LaYAgAl (P4mm)
functional: HSE06
DOS near EF (about ±0.2 eV): 0.500 states/eV per atom
mean Fermi speed: 4.658 10⁵ m/s

WRu (Imma)
functional: optB86b-vdW
DOS near EF (about ±0.2 eV): 1.083 states/eV per atom
mean Fermi speed: 3.170 10⁵ m/s

SnGeS₃ (P3̄1m)
functional: LDA
DOS near EF (about ±0.2 eV): 0.471 states/eV per atom

ScIr₂Ga (Fm3̄m)
functional: mBEEF
DOS near EF (about ±0.2 eV): 0.094 states/eV per atom

SrLuFe₂O₅ (P4/mmm)
functional: PBEsol
DOS near EF (about ±0.2 eV): 0.431 states/eV per atom
spin polarization near the Fermi level: -40.11 %
Hill shear modulus: 76.74 GPa
aggregate Young's modulus Y (VRH): 193.8 GPa
C11: 304.6 GPa
C12: 146.9 GPa

CoNi₂Ga (P4/mmm), biaxial ε∥ = -1%, (001) plane
functional: AM05
DOS near EF (about ±0.2 eV): 1.075 states/eV per atom
mean Fermi speed: 2.137 10⁵ m/s
spin polarization near the Fermi level: -62.76 %
maximum site-projected spin moment: 1.146 μB
strain energy: 1.796 meV/atom
avg. in-plane stress (+ = tension): -2.504 GPa

Hf₃VRh₄ (I4/mmm), lattice parameters set to Nb₃VRh₄ values
functional: PBEsol
DOS near EF (about ±0.2 eV): 0.945 states/eV per atom
spin polarization near the Fermi level: -3.32 %

PtCo₃Ni (R3m), +1.5% [010] uniaxial strain
functional: r²SCAN
DOS near EF (about ±0.2 eV): 0.959 states/eV per atom
spin polarization near the Fermi level: -71.24 %
maximum site-projected spin moment: 1.965 μB